Simulation summary

clean Mo(110) surface, surface Mo atom (bonded to H and 10 Mo; level with the adsorbate-free surface's top heavy atom; one of 2 alike) beside reacted NiCp2 (split into C10H9Ni (on Mo) and H (on Mo)), adsorbate coverage of 0.89 per nm²; r²SCAN+rVV10 (remark: other products may be lower); d_Mo-H 1.89 Å; d_min(Mo–Mo) 2.65 Å; Mo-Mo bond length (max) 3.11 Å